DFT results

Compound  Space group  Method  Result  lab value
C9H21Bi  Pc  r2SCAN+rVV10  valence-band hole effective mass at an angle of 3° to a 1.1 m₀; hole effective mass along the b axis 18 m₀; hole mass 3° off the ab-plane normal 19 m₀  -
monoclinic Ho₂Rb₃SbTe₆  C2/m  r2SCAN+rVV10  hole effective mass along the b axis 0.79 m₀; a-axis hole mass m_h,a 0.79 m₀; effective hole mass along the ab-plane normal 13 m₀  -
monoclinic Si₂NCl₅  P2₁/c  r2SCAN+rVV10  hole mass 5° off the ab-plane normal 7.2 m₀; valence-band hole effective mass at an angle of 5° to a 11 m₀; hole effective mass along the b axis 32 m₀  -
rhombohedral zinc telluride (ZnTe)  R3̄m  r2SCAN+rVV10  hole effective mass in the ab plane 0.95 m₀; c-axis hole effective mass 0.28 m₀  ZnTe (phase not stated): hole mass 0.6 m_e (300 K, zincblende and wurtzite not distinguished); ZnTe (zincblende, F-43m): hole mass 0.65 m_e
orthorhombic CeBaTl₂Cl₈  Pmmm  r2SCAN+rVV10  hole effective mass along the b axis 0.74 m₀; a-axis hole mass m_h,a 1.3 m₀; c-axis hole effective mass 1.7 m₀  -
tetragonal V₃Mg₂Ca₃O₁₂  I4₁/acd  r2SCAN+U  hole effective mass in the ab plane 13 m₀; c-axis hole effective mass 13 m₀  -
orthorhombic UAcCe₂S₈  Pmmm  r²SCAN  a-axis hole mass m_h,a 1.2 m₀; c-axis hole effective mass 1.9 m₀; hole effective mass along the b axis 2.5 m₀  -
monoclinic TbNdRb₂S₄  P2/m  r2SCAN+rVV10  a-axis hole mass m_h,a 0.65 m₀; hole effective mass along the b axis 0.66 m₀; effective hole mass along the ab-plane normal 3.9 m₀  -